First-principles data

ωB97M-V//r2SCAN+rVV10 run on H-passivated Si(100)-2×1 with each dimer atom bonded to one H, reaction GeH4 → GeH3* + H* (opening one of the surface's Si-Si bonds), 1.18 nm² cell (remark: r2SCAN+rVV10 missed its lab check on barriers) finished: activation barrier from the adsorbed state = 2.68 eV, apparent activation energy relative to the separated reactants = 2.42 eV
r2SCAN+rVV10 run on amorphous SiO2 with 4.1 OH per nm², reaction O-H* + SiMe3(OMe) → O-SiMe3* + MeOH (SiMe3(OMe) = methoxytrimethylsilane), 1.45 nm² cell (remark: this method missed its lab check on barriers; one patch of a glass that a learned potential made; the slab has a lower form) finished: activation barrier from the adsorbed state = 1.44 eV, apparent activation energy relative to the separated reactants = 0.40 eV